First-principles data

Y2Ga2AlAs5 (R3m) was studied in r²SCAN, where its E_form equals -0.69 eV/atom.

Within RPA@r2SCAN, Ta2WRu (Fm-3m) is found to have an E_form of -0.30 eV/atom.

Within GGA-PBEsol, SrCuGa (P4/nmm) is found to have an E_form of -0.28 eV/atom.

Mg2AlGa3O8 (R-3m) was studied in r²SCAN, where its E_form equals -2.59 eV/atom.

Er3InO (Pm-3m) was studied in MACE-MPA-0 (machine-learned potential), where its E_form equals -1.48 eV/atom.

Cd3ZnSe2Te2 (R3m) was studied in optPBE-vdW, where its E_form equals -0.52 eV/atom.

ilmenite ZnSnO3 was studied in HSE, where its E_form equals -1.60 eV/atom.

SrMgNH (R3m) was studied in GGA-PBEsol, where its E_form equals -0.57 eV/atom.

Within GGA-PBEsol, Zr3CN2 (Cm) is found to have an E_form of -1.10 eV/atom.

Hf4SnPN2 (P-6m2) was studied in r2SCAN+SOC, where its E_form equals -1.32 eV/atom.

Within r²SCAN, La2Ti2SiO9 (C2/m) is found to have an E_form of -3.53 eV/atom.

KSrSb (P63/mmc) was studied in DFT-LDA, where its E_form equals -0.94 eV/atom.

MgTlP (P4/nmm) was studied in DFT-LDA (remark: doubtful: it relaxed to a cell whose proportions differ from the given one's by over 8%), where its E_form equals -0.28 eV/atom.

Ga5As3Se3 (Pmm2) was studied in DFT-LDA (remark: doubtful: it includes the strain energy of another functional's geometry), where its E_form equals -0.41 eV/atom.

Within MS2, Ca4PdZn (P4/mmm) (remark: doubtful: it includes the strain energy of another functional's geometry) is found to have an E_form of -0.24 eV/atom.

ScPS2Se2 (C2) was studied in GGA-PBEsol, where its E_form equals -0.77 eV/atom.

MgGa2Se4 (P-42m) was studied in PBEsol+D3(BJ)-ATM, where its E_form equals -0.71 eV/atom.

Within GGA-PBEsol, La3NiAg2 (P4/mmm) is found to have an E_form of -0.21 eV/atom.

Within r²SCAN, BaSrHf3Se8 (Cm) is found to have an E_form of -1.78 eV/atom.

Within GGA-PBEsol, ordered Sr0.25Ca0.75Sb2 (Cm) is found to have an E_form of -0.66 eV/atom.

PdAgO2 (P2/m) was studied in r²SCAN, where its E_form equals -0.44 eV/atom.

MgCdSn2O6 (Pm) was studied in AM05, where its E_form equals -1.66 eV/atom.

ordered Ga0.5Al0.5P (Pmm2) was studied in AM05 (remark: doubtful: it includes the strain energy of another functional's geometry), where its E_form equals -0.47 eV/atom.

ordered Hf0.75Zr0.25C (P4/mmm) was studied in r²SCAN, where its E_form equals -1.12 eV/atom.